Computed values

GGA-PBE gives PtAgCuIn (Pmmm) (on the lattice of PtAgCuAl) an average nearest-neighbor distance of 2.665 Å and a mean distance d_avg of the 12 nearest atoms from the In site of 2.764 Å.
GGA-PBEsol predicts that a 2D form of Sn₂SSe₃ (lattice parameters set to Mo₂SSe₃ values) (remark: doubtful) has a N(E) within ~0.2 eV of EF of 0.321 states/eV per atom.
rev-vdW-DF2 predicts that W₃ReS₂Se₆ (P3m1) has a N(E) within ~0.4 eV of EF of 0.252 states/eV per atom.
MACE-MPA-0 (machine-learned potential) predicts that Zr₄CN₃ (Cmmm) has an E_form of -1.58 eV per atom.
PBE+U gives KFeTi₂F₁₁ (C2/m) an a-axis lattice constant of 9.246 Å, a b-axis length of 6.968 Å, a lattice constant c of 7.418 Å and a β angle of the conventional unit cell of 115.0 °.
GGA-PBEsol gives IrPd₂Au₃ (C2/m) (under biaxial strain of -2.4% in the (100) plane) an a-axis lattice constant of 9.560 Å, a b-axis length of 2.728 Å, a lattice constant c of 7.831 Å, a theoretical density of 17.71 g/cm³, an average nearest-neighbor distance of 2.728 Å and a minimum first-shell coordination distance d_min of Au of 2.728 Å.
GGA-PBEsol predicts that In5Sb4Bi (R3m) (+2.4% biaxial strain in the (0001) plane) has an a-axis lattice constant of 4.755 Å, a lattice constant c of 55.85 Å, a theoretical density of 5.785 g/cm³, an average nearest-neighbor distance of 2.844 Å, a minimum first-shell coordination distance d_min of In of 2.830 Å and a d_max from In to its first coordination shell of 2.908 Å.
GGA-PBE gives Cu₇Al₂Ga₂ (P-6m2) (+1% [1-100] uniaxial strain) an a-axis lattice constant of 4.183 Å, a lattice constant c of 10.08 Å, a theoretical density of 6.991 g/cm³, an average nearest-neighbor distance of 2.446 Å, a minimum first-shell coordination distance d_min of Ga of 2.415 Å and a d_max from Ga to its first coordination shell of 2.873 Å.
GGA-PBE gives SnGe₄STe₄ (R3m) (under biaxial strain of +1.5% in the (11-20) plane) (remark: doubtful) a direction-averaged hole mass mh (harmonic mean) of 0.206 mₑ.
GGA-PBE predicts that AuZn₃ (R-3m) has a minimum optical phonon frequency ω_min at the Γ point (imaginary modes negative) of 45.19 cm^-1.
GGA-PBE gives Ba2BiNbO6 (P4/mmm) (on the lattice of Sr2BiNbO6) an average nearest-neighbor distance of 2.244 Å and a mean distance d_avg of the 12 nearest atoms from the Ba site of 3.021 Å.
r2SCAN+D3(BJ) predicts that Zn₄TeSe₃ (P-43m) has a C44 of 40.50 GPa, a VRH Poisson's ratio of 0.299, a polycrystalline P-wave velocity of 4.322 km s⁻¹, a transverse acoustic velocity vT in polycrystalline form of 2.313 km s⁻¹ and a θD^el of 268.2 K.
GGA-PBEsol predicts that CsW₃Cl₉ (P-3) (under biaxial strain of -0.8% in the (0001) plane) (remark: doubtful: the average over energy may be far from the value at the Fermi level itself, and can even change the other way) has a N(E) within ~0.4 eV of EF of 0.414 states/eV per atom.
GGA-PBE gives tantalum pentoxide (Cmmm) an E_form of -2.81 eV per atom. Experimentally, Ta2O5 (phase not stated) has a formation enthalpy of -2090.9 kJ/mol (298 K).
r²SCAN predicts that YGdO₃ (P3m1) has a largest single-site spin moment (m_max) of 6.749 μ_B.
rigid-ion Morse (force field) gives cubic perovskite barium zirconate (under a pressure of 8 GPa, starting symmetry P4mm) an enthalpy with the Pm-3m phase taken as zero of 0.00 meV per atom.
GGA-PBEsol gives Ga₃AlAs₂P₂ (Cm) an E_form of -0.40 eV per atom.
GGA-PBE predicts that body-centered cubic gold (remark: doubtful) has a N(E) within ~0.2 eV of EF of 0.287 states/eV per atom.
LDA predicts that GaAlN₂ (Pm) (remark: doubtful: it includes the strain energy of another functional's geometry) has an E_form of -0.95 eV per atom.
GGA-PBEsol gives Hf₃Ge₂ (P4/mbm) (+2.4% [110] uniaxial strain) an atomic volume of 18.5 Å³ per atom.
PET-OMAD-S (machine-learned potential) predicts that Mg3Zn2CdS3Se3 (P31m) (-1.2% uniaxial strain along [0001]) has an atomic volume of 23.3 Å³ per atom.
GGA-PBE predicts that SrAl₂TiO₆ (P4/mmm) (lattice parameters set to SrAl₂HfO₆ values) has a calculated minimum direct band gap of 0.794 eV.
GGA-PBEsol predicts that Sn₂SeTe (R-3m) has an atomic volume of 29.3 Å³ per atom.
PET-MAD-S 1.6 (machine-learned potential) predicts that zinc-blende GaAs (F-43m) has an isotropic shear modulus μ (Hill approximation) of 40.46 GPa, a Young's modulus (Voigt–Reuss–Hill average) of 99.86 GPa, a C11 of 100.0 GPa, a C12 of 43.87 GPa, a C44 of 51.67 GPa and a VRH Poisson's ratio of 0.234. Experiment gives it a shear modulus of 46.6 GPa, a Young's modulus of 117 GPa, a C11 of 118.1 GPa, a C12 of 53.2 GPa, a C44 of 59.5 GPa (cubic) and a Poisson's ratio of 0.24.